Simulation summary

reduced-density amorphous InGaZnO4 (ρ = 5.24 g cm⁻³), O atom (bonded to 2 In, 1 Ga and 1 Zn at 1.85 to 2.25 Å), defect-free, melt-quenched sample 7 by HSE06 on r2SCAN geometries (remark: such values missed their lab check; a learned potential made the glass) => quadrupole coupling C_Q of ¹⁷O -2.07 MHz